Compound	Space group	Case	Method	Remark	Result
CdSSeZn	R3m, rhombohedral	-	SevenNet-l3i5+D3(BJ) (machine-learned potential)	-	volume per atom 23.8 Å^3/atom
Cd2ClP	-	2D sheet, two layers, turned 180°, Cd over Cd	PBE+D3(BJ)	doubtful	workfunction 4.54 eV
S2Se2TaW	P3m1, trigonal	4 + 4 superlattice	rev-vdW-DF2	-	volume per atom 19.9 Å^3/atom
In2AlBN4	P3m1	2 + 2 superlattice	PW91	-	volume per atom 12.3 Å^3/atom
BaO6SrZr2	P4/mmm, tetragonal	-	rigid-ion Morse (force field)	-	volume per atom 14.6 Å^3/atom
GeSiW	Cmcm, orthorhombic	-	DFT (PBE)	doubtful: it includes the strain energy of another functional's geometry	formation enthalpy -0.08 eV atom⁻¹
ordered In0.5Ga0.5S	-	2D sheet, two layers, turned 180°, S over S	DFT (PBEsol)	-	calculated band gap Eg 1.56 eV
C2GePb4Si	Pm, monoclinic	2 + 2 superlattice	PET-MAD-S 1.6 (machine-learned potential)	-	formation enthalpy 1.02 eV atom⁻¹